Calculated properties

1. C4H12BrN (P4/nmm): r²SCAN+rVV10 first-neighbor distance r(C–H) 1.09 angstrom, first-neighbor distance r(C–N) 1.49 angstrom, first-neighbor distance r(H–Br) 2.82 angstrom
2. CaScBi (#129): r²SCAN+rVV10 first-neighbor distance r(Sc–Bi) 3.13 angstrom, first-neighbor distance r(Ca–Bi) 3.27 angstrom
3. Na2ScIrO6 (#87): DFT (r2SCAN) first-neighbor distance r(Ir–O) 1.88 angstrom, first-neighbor distance r(Sc–O) 2.07 angstrom, first-neighbor distance r(Na–O) 2.45 angstrom
4. Ba2MgAu3Al4 (#115): DFT (r2SCAN) first-neighbor distance r(Au–Al) 2.65 angstrom, first-neighbor distance r(Mg–Al) 2.77 angstrom, first-neighbor distance r(Ba–Al) 3.49 angstrom
5. YMgAu4Al2 (#166): DFT (r2SCAN) first-neighbor distance r(Au–Al) 2.68 angstrom, first-neighbor distance r(Mg–Au) 2.71 angstrom, first-neighbor distance r(Y–Au) 3.02 angstrom
6. Sr3Mn2O6 (#139): r²SCAN+U first-neighbor distance r(Mn–O) 1.92 angstrom, first-neighbor distance r(Sr–O) 2.46 angstrom
7. TaRuRhCu (#216): DFT (r2SCAN) first-neighbor distance r(Ru–Cu) 2.64 angstrom, first-neighbor distance r(Ta–Rh) 2.64 angstrom, first-neighbor distance r(Ta–Ru) 2.64 angstrom
8. PbAcO2F (#11): DFT (r2SCAN) first-neighbor distance r(Pb–O) 2.32 angstrom, first-neighbor distance r(Ac–O) 2.47 angstrom, first-neighbor distance r(Ac–F) 2.61 angstrom
9. silver hydrogen phosphate (Ag2HPO4) (#151): DFT (r2SCAN) first-neighbor distance r(H–O) 1.19 angstrom, first-neighbor distance r(P–O) 1.54 angstrom, first-neighbor distance r(Ag–O) 2.22 angstrom
10. Na2PaSe3 (#12): r²SCAN+rVV10 first-neighbor distance r(Pa–Se) 2.86 angstrom, first-neighbor distance r(Na–Se) 2.93 angstrom
11. Rb5UTe5 (#12): r²SCAN+rVV10 first-neighbor distance r(U–Te) 2.95 angstrom, first-neighbor distance r(Rb–Te) 3.44 angstrom
12. K4AgCd3F12 (#229): DFT (r2SCAN) first-neighbor distance r(Ag–F) 2.19 angstrom, first-neighbor distance r(Cd–F) 2.19 angstrom, first-neighbor distance r(K–F) 3.10 angstrom